formula, symmetry, system, theory, remark, result
rhombohedral In4GaP4Bi, "R3m, no. 160", -1% biaxial strain in the (0001) plane, GFN1-xTB (tight binding), -, strain energy 1.786 meV/atom; average in-plane stress (σ_xx + σ_yy)/2 (tensile > 0) -1.035 GPa
ferroelectric LiTaO3, "R3c, no. 161", +1% uniaxial strain along [1-100], PBEsol, -, strain energy 0.518 meV/atom; tension-positive uniaxial stress 2.009 GPa
scheelite-type ScVO4, -, +0.5% biaxial strain in the (001) plane, PBEsol, -, strain energy 0.485 meV/atom; average in-plane stress (σ_xx + σ_yy)/2 (tensile > 0) 1.672 GPa
orthorhombic Mg8SeTe7, "Fmm2, no. 42", +0.75% biaxial strain in the (100) plane, PET-OMat-S (machine-learned potential), -, strain energy 0.684 meV/atom; average in-plane stress (σ_xx + σ_yy)/2 (tensile > 0) 0.431 GPa
monoclinic LaYFe2CGe2, "Cm, no. 8", +0.5% uniaxial strain along [100], PET-OMat-S (machine-learned potential), -, strain energy 0.258 meV/atom; tension-positive uniaxial stress 0.954 GPa
orthorhombic C2Cl4N3P, "Cmcm, no. 63", -1.5% biaxial strain in the (010) plane, r2SCAN+D4, -, strain energy 0.585 meV/atom; average in-plane stress (σ_xx + σ_yy)/2 (tensile > 0) -0.351 GPa
orthorhombic Cs2SeS2, "Cmc2_1, no. 36", -2% uniaxial strain along [001], SOGGA11, doubtful: it relaxed to a cell whose proportions differ from the given one's by over 8%, strain energy 0.637 meV/atom; tension-positive uniaxial stress -0.128 GPa
CsCl-type CoSi, -, -3% biaxial strain in the (001) plane, WC, doubtful, strain energy -5.048 meV/atom